Calculated properties

Cu2BiSbS2Cl4 in Amm2 by DFT (r2SCAN) (remark: doubtful: it includes the strain energy of another functional's geometry) → formation energy -0.69 eV/atom
CrHg3 in No. 139 by DFT-PBEsol (remark: not the ground state) → density 13.47 g/cm³, mean distance to the nearest neighbour 3.007 Å, lattice constant a 4.252 Å, lattice constant c 8.912 Å, mean distance from the Hg site to its 12 nearest neighbours 3.055 Å
CsBiS2 in No. 160, in the RbBiS2 lattice by PET-OMat-S (machine-learned potential) → elastic constant C44 25.56 GPa, Poisson's ratio (Hill average) 0.299, longitudinal speed of sound in a polycrystal 3.646 km/s, transverse speed of sound in a polycrystal 1.952 km/s, elastic Debye temperature 209.9 K
RbPbBi in No. 186 by DFT (LDA) → lowest optical phonon at the zone centre (negative if imaginary) 27.55 cm⁻¹